DFT results

Calculations on Ge<sub>4</sub>SiSn<sub>5</sub> (Cm) (+3% strain along [010], no Poisson relaxation) with r2SCAN meta-GGA yield an average distance from each atom to its closest neighbor of 2.566 Å, a min. Sn–1NN distance of 2.634 Å and a longest Sn bond length in the first coordination shell of 2.849 Å. Calculations on C<sub>2</sub>Hf<sub>5</sub>N<sub>3</sub> (I4/mmm) with PET-OMat-S (machine-learned potential) yield a lowest Γ-point phonon frequency excluding acoustic modes (imaginary reported as negative) of 87.14 cm^-1. With MACE-MPA-0 (machine-learned potential), we obtain for MnFe4Co2 (Fmm2) (+0.8% biaxial strain in the (001) plane) an energy difference ΔE with respect to the unstrained lattice of 1.603 meV/atom and an average in-plane normal stress (+ tensile, − compressive) of 2.743 GPa. With optB88-vdW, we obtain for Al<sub>3</sub>BSb<sub>4</sub> (Pmm2) (under 1.5 GPa pressure) a density of states within about 0.2 eV of the Fermi energy of 0.288 states/eV per atom. With DFT (PBE), we obtain for CuTa<sub>2</sub> (P4/mmm) (remark: without LO-TO splitting) a highest-frequency Γ mode without LO–TO splitting of 231 cm^-1. With SCAN, we obtain for Ba (Im-3m) an elastic tensor component C<sub>44</sub> of 9.28 GPa, a Poisson's ratio from the Hill-averaged bulk and shear moduli of 0.218, a longitudinal acoustic velocity (polycrystalline average) of 2.147 km/s, a S-wave velocity of the polycrystalline material of 1.290 km/s and a θ<sub>D</sub> from elastic constants of 105.8 K. As measured, it has a C44 of 10 GPa (bcc), a Poisson's ratio of 0.28 (bcc), a longitudinal speed of sound of 2080 m/s (bcc, 293 K), a transverse speed of sound of 1160 m/s (295 K) and a Debye temperature of 110 K (approximate value). With rVV10, we obtain for N<sub>4</sub>Nb<sub>3</sub>Ta (C2) (shear strain of +2.25% between the [100] and [001] directions) (remark: doubtful: the k-points may have missed a band edge, or a crossing of bands) a m<sub>e</sub>* of 0.53 m0. With PBE+U, we obtain for EuPt2S2Se (P41212) a theoretical E<sub>CBM</sub> − E<sub>VBM</sub> over the mesh k-points only (may exceed the true E<sub>g</sub>, taken as 0 if below 0.1 eV) of 0.66 eV. Calculations on Cl<sub>6</sub>GaSc (R3) with revPBE yield a directionally averaged hole effective mass (harmonic mean) of 2.540 m0. With DFT (PBEsol), we obtain for GeIrPtSi (Pmn2<sub>1</sub>) a longest Pt bond length in the first coordination shell of 3.015 Å. With DFT (PBEsol), we obtain for Au<sub>4</sub>Ge<sub>3</sub>Si<sub>3</sub> (P-6m2) (keeping the Pt<sub>4</sub>Ge<sub>3</sub>Si<sub>3</sub> lattice) a density of states within about 0.2 eV of the Fermi energy of 0.351 states/eV per atom. Calculations on cubic F<sub>6</sub>ZnZr (keeping the NiZrF<sub>6</sub> lattice) with HSE06 hybrid DFT yield a theoretical VBM–CBM gap of 8.76 eV.